r2SCAN+rVV10 run on ThNBr bilayer finished: work of separation = 0.396 J m⁻², tangential stiffness = 50.8 GPa/nm, z_min(upper-layer nuclei) − z_max(lower-layer nuclei) = 2.14 angstrom
r2SCAN+rVV10 run on P63/mmc WSe2 (0001)/Pmc21 AlGaN2 (100) [wurtzite (11-20)] junction finished: work of separation = 0.380 J m⁻², shortest distance across the interface = 3.15 angstrom, interface dipole barrier = -0.297 eV
r2SCAN+rVV10 run on P63/mmc Os (0001)/Fm-3m Al (111) junction finished: work of separation = 5.47 J m⁻², shortest distance across the interface = 2.62 angstrom, ΔΦ (Os relative to Al) = 1.26 eV
r2SCAN+rVV10 run on R-3m B13C2 (01-12)/Pm-3m MgAu (110) junction finished: work of separation = 2.77 J m⁻², shortest distance across the interface = 2.14 angstrom, ΔΦ (B13C2 relative to MgAu) = 1.24 eV
r2SCAN+rVV10 run on ε-TaN-structured TaN (11−20)–In (101) interface finished: work of separation = 1.12 J m⁻², work of adhesion (limited to the metal's work of cohesion) = 1.03 J m⁻², wetting angle θ = 0 degrees, interlayer distance at the interface = 2.30 angstrom
r2SCAN+rVV10 run on P63/mmc MoSe2 (0001)/Pbcn MgNb2O6 (100) junction finished: work of separation = 0.476 J m⁻², shortest distance across the interface = 2.66 angstrom, interface dipole barrier = 0.0422 eV
r2SCAN+rVV10 run on Pm-3m TbMg (100)/Pnma CsPbBr3 (010) junction (remark: this method failed a lab check: work of separation) finished: work of separation = 1.88 J m⁻²
r2SCAN+rVV10 run on Im-3m Ta (110)/Fm-3m Pd (111) junction finished: work of separation = 5.57 J m⁻², shortest distance across the interface = 2.45 angstrom, ΔΦ (Ta relative to Pd) = -0.431 eV
r2SCAN+rVV10 run on P-6m2 NbN (10-12)/P4/mcc NbTe4 (100) junction finished: work of separation = 2.38 J m⁻², shortest distance across the interface = 2.68 angstrom, ΔΦ (NbN relative to NbTe4) = -0.829 eV
r2SCAN+rVV10 run on Pm-3n Mo3Si (100)/Pnma NiSi (001) junction, fit 2 finished: work of separation = 4.39 J m⁻², shortest distance across the interface = 2.38 angstrom, ΔΦ (Mo3Si relative to NiSi) = -0.430 eV
r2SCAN+rVV10 run on P63mc CdSe(10-10) on Fm-3m SrS(100) finished: work of separation = 0.454 J m⁻², shortest distance across the interface = 2.63 angstrom, interface dipole barrier = 1.73 eV
r2SCAN+rVV10 run on Pm-3m LaSn3 (111)/Pm-3m LaPb3 (111) junction finished: work of separation = 1.42 J m⁻², shortest distance across the interface = 3.35 angstrom, ΔΦ (LaSn3 relative to LaPb3) = -0.0206 eV